DFT (r2SCAN) run on Cs2ZnCl4F (space group P4/mmm) finished: near-Fermi-level density of states (DOS, window half-width ≈ 0.4 eV) = 1.608 states/eV per atom, largest normal-mode wavenumber at the simulation cell's Brillouin-zone center = 235.8 1/cm
WC run on tetragonal NiGaGe (nickel gallium germanide) (space group P4/nmm) finished: near-Fermi-level density of states (DOS, window half-width ≈ 0.4 eV) = 0.382 states/eV per atom
hybrid DFT (HSE06) run on orthorhombic La2Y2BiSb (lanthanum yttrium bismuth antimonide) (space group Imma) finished: near-Fermi-level density of states (DOS, window half-width ≈ 0.4 eV) = 0.658 states/eV per atom, LaYBi–LaYSb mixing energy (P4/nmm endmembers as reference) = 2.100 meV/atom
AM05 run on tetragonal Nb-V-Cr-Mn compound Nb4VCrMn6 (space group I4/mmm) finished: near-Fermi-level density of states (DOS, window half-width ≈ 0.4 eV) = 0.954 states/eV per atom
WC run on tetragonal Ni-Cu compound NiCu4 (space group I4/m) finished: near-Fermi-level density of states (DOS, window half-width ≈ 0.4 eV) = 0.505 states/eV per atom
hybrid DFT (HSE06) run on tetragonal Nb-Co-Ir compound Nb4CoIr3 (space group I4/mmm) finished: near-Fermi-level density of states (DOS, window half-width ≈ 0.4 eV) = 0.698 states/eV per atom, largest normal-mode wavenumber at the simulation cell's Brillouin-zone center = 261.9 1/cm, NbIr–NbCo mixing energy (P4/mmm endmembers as reference) = 10.78 meV/atom
DFT (PBEsol) run on monoclinic Ti-Ta-Mo compound Ti2TaMo3 (space group Pm) finished: near-Fermi-level density of states (DOS, window half-width ≈ 0.4 eV) = 0.916 states/eV per atom, largest normal-mode wavenumber at the simulation cell's Brillouin-zone center = 282.7 1/cm
PBEsol+D3(BJ) run on Zn4TeSeCl4 (space group C2/m) finished: near-Fermi-level density of states (DOS, window half-width ≈ 0.4 eV) = 0.086 states/eV per atom
DFT (PBEsol) run on monoclinic Ga4N3As (space group Cm) finished: near-Fermi-level density of states (DOS, window half-width ≈ 0.4 eV) = 0.070 states/eV per atom
DFT (r2SCAN) run on orthorhombic Y2SiGe3 (space group C2221) finished: near-Fermi-level density of states (DOS, window half-width ≈ 0.4 eV) = 0.341 states/eV per atom, largest normal-mode wavenumber at the simulation cell's Brillouin-zone center = 336.4 1/cm, YSi2–YGe2 mixing energy (I41/amd endmembers as reference) = 13.62 meV/atom
optB88-vdW run on orthorhombic Nb-Ru-In-Ga compound Nb3Ru6InGa2 (space group Immm) finished: near-Fermi-level density of states (DOS, window half-width ≈ 0.4 eV) = 0.182 states/eV per atom
DFT-LDA run on rhombohedral Cu3SeS (space group R3) finished: near-Fermi-level density of states (DOS, window half-width ≈ 0.4 eV) = 0.664 states/eV per atom, largest normal-mode wavenumber at the simulation cell's Brillouin-zone center = 306.9 1/cm
AM05 run on tetragonal Ba-Sr-La-Ca compound BaSrLaCa3 (space group I4/mmm) finished: near-Fermi-level density of states (DOS, window half-width ≈ 0.4 eV) = 1.597 states/eV per atom
DFT (r2SCAN) run on AuIn2 (space group Fm-3m) finished: near-Fermi-level density of states (DOS, window half-width ≈ 0.4 eV) = 0.321 states/eV per atom
HSEsol run on monoclinic In6SbPTe4 (space group C2/m) finished: near-Fermi-level density of states (DOS, window half-width ≈ 0.4 eV) = 0.251 states/eV per atom
hybrid DFT (HSE06) run on orthorhombic SrCaNb2B8 (strontium calcium niobium boride) (space group Immm) finished: near-Fermi-level density of states (DOS, window half-width ≈ 0.4 eV) = 0.240 states/eV per atom